First-principles data

Formula  System  Method  Remark  Result
pristine NiAl (110) facet  Cl atom (bonded to Al and 2 Ni of the surface) of reacted SnCl4 (split into Cl3Sn (on Al and Ni) and Cl (on Al and Ni)), at a coverage of 1.08/nm²  PBEsol ΔSCF on r2SCAN+rVV10 geometries  not checked against measurements; other products may be lower  Cl 2p3/2 XPS chemical shift referenced to Cl bonded to Sn in the free SnCl4 molecule after addition of the adsorbate-free surface's work function -2.49 eV
bare Mo(110)  Cl atom (bonded to Si) of intact adsorbed SiCl4, coverage 0.89 per nm²  r2SCAN ΔSCF on r2SCAN+rVV10 geometries  not checked against measurements; at best metastable, as a reacted form is lower; a charge-transfer final state, so the main line may lie higher  Cl 2p3/2 XPS chemical shift referenced to Cl bonded to Si in the free SiCl4 molecule after addition of the adsorbate-free surface's work function -1.22 eV; Cl 2p3/2 BE shift due to final-state effects, referenced to Cl bound to Si in SiCl4 vapor (WF of the adsorbate-free surface added to the BE) -2.41 eV
β-Si3N4(0001) with 6.0 NH2 and 6.0 NH per nm²  Cl atom (bonded to Al; one of 3 alike) of intact adsorbed AlCl3, coverage 0.67 per nm²  r2SCAN ΔSCF on r2SCAN+rVV10 geometries  not checked against measurements  chemical shift ΔE_b of the chlorine 2p3/2 binding energy relative to chlorine bonded to aluminum in AlCl3 vapour -3.23 eV; Cl 2p3/2 CLS in the initial-state approximation, relative to Cl bonded to Al in isolated AlCl3 molecules -2.19 eV; Cl 2p3/2 core-level shift minus its initial-state part, relative to Cl bonded to Al in gas-phase AlCl3 -1.04 eV
bare Pd(111)  Cl atom (bonded to 3 Pd of the surface) of the adsorbed product of the step MoO2Cl2 → MoO2Cl* + Cl*, coverage 0.95 per nm²  PBEsol ΔSCF on r2SCAN+rVV10 geometries  not checked against measurements; the product may have lower forms  Cl 2p3/2 XPS chemical shift referenced to Cl bonded to Mo in the free MoO2Cl2 molecule after addition of the adsorbate-free surface's work function -3.07 eV